Calculated properties

C_i near SiO2 on polar-face 4H-SiC (model 3) (interface 2 of SiO2 on C-face 4H-SiC (000-1), 5.4 Å into the 4H-SiC, coordinated by 1 C and 2 Si in charge state +2 and by 4 Si in charge state -2) was studied in TASK (remark: one site in one model; the defect moves or rebonds away from this site; its depth differs with its charge; the same calculation in HSE06 missed its lab check), where its E_t − E_v (-1/-2), 4H-SiC equals 2.59 eV.